Calculations on La2MnO2Se2 (P-4m2) with r2SCAN shifted to the HSE06 gap yield an ordinary refractive index at 589 nm of 2.50 and a refractive index nc at 589 nm of 2.39.
With r²SCAN, we obtain for Ti2Co3Pt3 (Pmmm) an average QTAIM charge of Ti of 1.55 e, an average QTAIM charge of Co of 0.00 e and an average QTAIM charge of Pt of -1.03 e.
Calculations on Sr3Ga4Al2 (C2/m) with r²SCAN yield an occupation n_4s per Ga atom of 1.2, a centroid of the occupied Ga 4s PDOS (EF = 0) of -6.43 eV, an occupation n_4p per Ga atom of 2.6, a centroid of the occupied Ga 4p PDOS (EF = 0) of -2.17 eV, an occupation n_3p per Al atom of 2.3 and a centroid of the occupied Al 3p PDOS (EF = 0) of -2.76 eV.
Calculations on Cr2MnGeN (I4/mcm) with r²SCAN yield a ρλ product along the least favorable axis of 15.4 ×10⁻¹⁶ Ω m² and a charge-current spin polarization Pj of 8 %.
Calculations on LaPdZn2Al (Imm2) with r²SCAN yield a width of the hyperbolic frequency range of 0.00 eV and an average interband ε₂ between 800 and 2500 nm of 45.
With r2SCAN+rVV10, we obtain for Ge2Br3F (C2/m) a density of states effective mass for electrons of 0.71 m₀, a conduction band effective density of states Nc at 300 K of 1.5e+19 per cm³, a CB1–CB2 separation of 0.32 eV, an effective hole mass of 2.3 m₀, a mh* (DOS) of 4.3 m₀ and an effective density of states in the valence band at 300 K of 2.3e+20 per cm³.
With r2SCAN+rVV10, we obtain for La4SiTeS2 (P2/m) an electric field gradient Vzz at Si of 0.28 ×10²¹ V/m², a ηQ(Si) of 0.57, an electric field gradient Vzz at Te of -3.41 ×10²¹ V/m² and a ηQ(Te) of 0.85.
With r²SCAN, we obtain for AgTaTeO6 (P-31c) an incompressibility of 81 GPa.
Calculations on YPdPtZn (R3m) with r²SCAN yield a density of states at the Fermi level of 0.40 per eV per atom.
With r²SCAN, we obtain for ScFe2CP (Cmcm) an elastic stiffness constant C11 of 265 GPa, an elastic stiffness constant C12 of 112 GPa, an elastic stiffness constant C13 of 79.8 GPa, an elastic stiffness constant C22 of 254 GPa, an elastic stiffness constant C23 of 61.1 GPa and an elastic stiffness constant C33 of 294 GPa.
Calculations on NaNbB4 (P6/mmm) with r²SCAN yield an orbital-resolved DOS at EF for Nb 4d (eV⁻¹ per Nb atom) of 0.16 and an orbital-resolved DOS at EF for B 2p (eV⁻¹ per B atom) of 0.048.
Calculations on LaMg5Zn2 (Immm) with r²SCAN yield an imaginary part of the interband dielectric function at 3 eV of 11 and an imaginary part of the interband dielectric function at 5 eV of 2.4.
Calculations on SrY2Te4 (Cmcm) with r2SCAN+rVV10 yield an effective mass of holes in the c direction of 0.30 m₀, a hole eff. mass (b direction) of 0.86 m₀ and an effective mass of holes in the a direction of 1.6 m₀.
Calculations on C30H30Dy2N2O16 (P-1) with r2SCAN+rVV10 yield a VB1–VB2 splitting of 0.03 eV.
With r²SCAN, we obtain for CaVO(AsO4) (P2_1) an E_form of -2.4 eV per atom.
Calculations on BaSr2Mg2 (P4/mbm) with r²SCAN yield a magnitude of CQ(Sr) of 19.0 MHz, a highest nuclear quadrupole resonance frequency of strontium of 3.01 MHz, an electric field gradient Vzz at Mg of -0.23 ×10²¹ V/m², a ηQ(Mg) of 0.07, a magnitude of CQ(Mg) of 1.08 MHz and a highest nuclear quadrupole resonance frequency of magnesium of 0.325 MHz.